Calculated properties

1. SrAc$_2$S$_2$H$_4$(100) surface (I4/mmm, tetragonal), 4.2 Å film: HSE06 ionization energy 4.7 eV
2. PbCuF$_4$(100) surface (C2/m, monoclinic), 11.7 Å film: HSE06 ionization energy 8.0 eV
3. AcFBrI, neutral antisite iodine on the bromine sublattice in a sheet, 36-atom cell: PBEsol (remark: doubtful) ionization energy 6.7 eV
4. CsKSiH6 (F-43m), (110) surface, 8.6 Å film: MS-B86bl ionization energy 4.3 eV
5. K$_2$Ni$_3$S$_4$(010) surface (Fddd, orthorhombic), 5.0 Å film: r²SCAN ionization energy 3.6 eV
6. ordered In$_{0.25}$Ga$_{0.75}$Se (Cm, monoclinic), sheet, 2 layers: HSE06+D3 (remark: doubtful) ionization energy 6.1 eV
7. Y$_2$Te$_3$(001) surface (Fddd, orthorhombic), 6.4 Å film: HISS ionization energy 5.5 eV
8. Rb$_2$LiCrI$_6$, (10-10) film, about 14 Å thick (on the ordered crystal's own axes), with Br for the outermost I: r²SCAN ionization energy 5.4 eV
9. Sn$_3$Ge$_2$Si(100) surface (I$\bar{4}$m2, tetragonal), 8.6 Å film, hydrogen-capped: HSE06 ionization energy 4.8 eV
10. double perovskite La$_2$MnNiO$_6$(010) surface (P2$_1$/c, monoclinic), 8.1 Å film: r²SCAN ionization energy 5.4 eV
11. K$_2$SbBr$_5$(001) surface (C2, monoclinic), 15.7 Å film: LDA ionization energy 5.9 eV
12. AuNbS$_3$ (P2$_1$/m, monoclinic), sheet, 2 layers: rVV10 ionization energy 5.7 eV
13. Bi$_2$Sb$_4$S$_3$Te$_6$ (Cm, monoclinic), sheet, 1 layer: HSE06+D3 ionization energy 5.4 eV
14. Sc2InN3 (Cmcm), (001) surface, 4.5 Å film: LDA ionization energy 4.5 eV
15. BeCdSn$_2$As$_4$(100) surface (I$\bar{4}$, tetragonal), 8.7 Å film: r²SCAN+rVV10 ionization energy 4.9 eV
16. double perovskite RuNiLa2O6, (0 1 0) face, 5.6 Å thick: r²SCAN ionization energy 4.5 eV
17. SiS$_2$, (010) film, about 12 Å thick, with Te for the outermost S: TASK ionization energy 6.0 eV
18. Ba$_2$MgAsSb(100) surface (Cmc2$_1$, orthorhombic), 9.5 Å film: PBEsol ionization energy 3.5 eV
19. BaZrF$_6$(110) surface (Cmme, orthorhombic), 15.8 Å film: r²SCAN+D3(BJ)-ATM ionization energy 8.8 eV
20. MgTi$_3$O$_6$, (11-20) film, about 8 Å thick (on the ordered crystal's own axes), with C for the outermost O: HSE06 ionization energy 5.3 eV
21. LaBrI2 (Cmcm), sheet, 1 layer: r²SCAN+D3(BJ) ionization energy 6.6 eV
22. Sc$_6$ReO$_{12}$(10$\bar{1}$1) surface (R$\bar{3}$, rhombohedral), 11.7 Å film: r²SCAN ionization energy 5.0 eV
23. NaHgF$_3$(11$\bar{2}$0) surface (R3c, rhombohedral), 5.9 Å film: LDA ionization energy 7.3 eV
24. Cu2GeO3 (Cc), (010) surface, 15.9 Å film: r²SCAN+D3(BJ) (remark: doubtful: the cells may differ in a second way, such as a distortion that only some of them made, so their differences needn't come from the stated change) ionization energy 5.5 eV
25. NaSe(11$\bar{2}$0) surface (P6$_3$/mmc, hexagonal), 9.3 Å film: r²SCAN ionization energy 4.3 eV
26. Lu$_2$ZrO$_5$, (001) film, about 11 Å thick (on the ordered crystal's own axes): vdW-DF2 ionization energy 4.9 eV
27. ordered Mg$_{0.5}$Zn$_{0.5}$Sn$_2$O$_3$ (Cm, monoclinic), sheet, 2 layers: LDA (remark: doubtful) ionization energy 5.0 eV
28. ordered GaTe$_{0.375}$Se$_{0.625}$, arsenic on the selenium site (site 1 of 5) in a sheet, 6.67% As: HISS (remark: doubtful) ionization energy 6.2 eV
29. Cd$_3$S$_2$Te(010) surface (Imm2, orthorhombic), 6.4 Å film: PBEsol ionization energy 5.2 eV
30. CdCl2-type CoCl$_2$ (R$\bar{3}$m, rhombohedral), sheet, 1 layer: mTASK ionization energy 6.7 eV
31. PdF$_3$(10$\bar{1}$0) surface (P321, trigonal), 6.3 Å film: HSE06 ionization energy 9.0 eV
32. Mg$_2$ZnS$_2$Se(110) surface (Cmc2$_1$, orthorhombic), 12.0 Å film: PBEsol ionization energy 6.4 eV